DFT results

cubic Mo2CoGe in F-43m, cubic | DFT-PBEsol | density of states within about 0.2 eV of the Fermi level: 0.761 states/eV per atom | mean Fermi velocity: 2.697 10⁵ m/s | spin polarisation near the Fermi level: 56.72 % | largest spin moment on one atom: 0.714 μB
MnNi5P in P4/mmm | TASK | density of states within about 0.2 eV of the Fermi level: 0.489 states/eV per atom | spin polarisation near the Fermi level: 5.04 % | largest spin moment on one atom: 3.910 μB
rhombohedral GeSc2Se2Te2 in R-3m, rhombohedral | WC | density of states within about 0.2 eV of the Fermi level: 0.861 states/eV per atom
Nb5MnRh4 in P4/mmm | BEEF-vdW | density of states within about 0.2 eV of the Fermi level: 0.841 states/eV per atom
hexagonal Cu2SnSb in P-6m2, hexagonal, using the Ni2SnSb cell parameters | OFR2 | density of states within about 0.2 eV of the Fermi level: 0.349 states/eV per atom
monoclinic MnPdSeS3 in Cm, monoclinic, using the MnNiSeS3 cell parameters | r2SCAN+rVV10 | density of states within about 0.2 eV of the Fermi level: 0.282 states/eV per atom | spin polarisation near the Fermi level: -5.92 % | largest spin moment on one atom: 2.997 μB
orthorhombic Sc3In5 in Cmmm, orthorhombic | DFT (LDA) | density of states within about 0.2 eV of the Fermi level: 0.604 states/eV per atom
NiAs-type AlP in P63/mmc, -2.25% biaxial strain in the (11-20) plane | WC | density of states within about 0.2 eV of the Fermi level: 0.134 states/eV per atom
tetragonal Nb6MoRu in I4/mmm, tetragonal, shear strain of +3.6% between the [110] and [001] directions | r2SCAN+rVV10 | density of states within about 0.2 eV of the Fermi level: 0.627 states/eV per atom
WC-type NbN in P-6m2, +1.5% shear strain between [11-20] and [1-100] | DFT (LDA) | density of states within about 0.2 eV of the Fermi level: 0.127 states/eV per atom | energy relative to the unstrained cell: 1.454 meV/atom | shear stress: 2.990 GPa
HgZn5 in P-62m | DFT (r2SCAN) | density of states within about 0.2 eV of the Fermi level: 0.282 states/eV per atom
Hf2NbSe6 in C2/m | TASK | density of states within about 0.2 eV of the Fermi level: 0.329 states/eV per atom